the reaction MoO2F2* + Si* → MoO2F* + SiF* on Mo(110) / RPBE//rev-vdW-DF2 (remark: this method puts whole depositions too far uphill) / energy of reaction with all species adsorbed separately -0.60 eV
the reaction Ru(hfac)2(CO)2* + H* → Ru(hfac)(CO)2* + Hhfac* on Ru(0001), Hhfac: hexafluoroacetylacetone (enol), hfac: hexafluoroacetylacetonate / rev-vdW-DF2 (remark: this method puts whole depositions too far uphill) / energy of reaction with all species adsorbed separately -1.21 eV
surface reaction Al(N(CH$_{3}$)$_{2}$)(C5H5)* → Al(N(CH$_{3}$)$_{2}$)* + C5H5* on RhAl(110) (Al/Rh termination) / RPBE//rev-vdW-DF2 (remark: this method puts whole depositions too far uphill) / energy of reaction with all species adsorbed separately -0.26 eV
H-Si(100) surface (2×1, 1 H on each dimer atom), etch step (*Si)2(*SiH)SiH + HCl(g) → (*Si)2SiHCl + *SiH2 (HCl breaking the Si-Si dimer bond; doped with As; As in place of a subsurface Si, two bonds from the site), lateral cell size: 1.18 nm² / rev-vdW-DF2//r2SCAN+rVV10 (remark: not checked against measurements; a state is metallic, and so sensitive to the k-mesh; for very heavy doping, and the dopant's effect is uncertain by about 0.1 eV) / reaction energy ΔE$_{r}$ (product relative to isolated reactants) -0.79 eV
W (110), bare, reaction Hacac → acac* + H* (by O-H scission; Hacac = acetylacetone (enol)), 1.13 nm² periodic slab model / RPBE//r2SCAN+rVV10 (remark: not checked against measurements) / reaction energy from the separated reactants to the adsorbed products -1.90 eV
the reaction CH2OH* → CHOH* + H* on Si-terminated C49-TiSi2(021) (axes a < c < b) / RPBE//rev-vdW-DF2 (remark: not checked against measurements) / energy of reaction with all species adsorbed separately 0.77 eV
amorphous Ta$_{2}$O$_{5}$ at 4.7 OH per nm² with surface O-MoF$_{5}$* formed via O-H* + MoF$_{6}$ → O-MoF$_{5}$* + HF, reaction MoF5* + H2 → MoHF4* + HF, 1.27 nm² periodic slab model / optB88-vdW//r2SCAN+rVV10 (remark: not checked against measurements; one patch of a glass that a learned potential made; the gaseous product is hardly bound there; the precursor's own reaction is doubtful; the slab has a lower form) / reaction energy from the separated reactants to the adsorbed products 1.13 eV
the reaction AlCl3* → AlCl2* + Cl* on Al-terminated Al3Ti(110) / RPBE//rev-vdW-DF2 (remark: this method puts whole depositions too far uphill) / energy of reaction with all species adsorbed separately 0.14 eV
adsorbed Si$_{3}$H$_{8}$ + adsorbed Cl → adsorbed SiH$_{3}$SiH$_{2}$SiH$_{2}$ + adsorbed HCl on Si-terminated CoSi$_{2}$(111) / RPBE//rev-vdW-DF2 (remark: not checked against measurements; an adsorbed state has a lower form, perhaps behind a barrier; a pose with a barely broken bond is lower) / energy of reaction with all species adsorbed separately -0.03 eV
dissociation of adsorbed Ta(NH$_{3}$)F$_{3}$ to adsorbed TaF$_{3}$ and NH$_{3}$ on N-terminated ε-TaN(10$\bar{1}$1) / rev-vdW-DF2 (remark: this method puts whole depositions too far uphill) / energy of reaction with all species adsorbed separately -0.63 eV
CH$_{2}$CHCO(a) → CHCHCO(a) + H(a) on the Co(0001) facet / RPBE//rev-vdW-DF2 (remark: not checked against measurements) / energy of reaction with all species adsorbed separately -0.06 eV
CCN* → CN* + C* on Ir(111) / optB88-vdW//rev-vdW-DF2 (remark: not checked against measurements) / energy of reaction with all species adsorbed separately 0.25 eV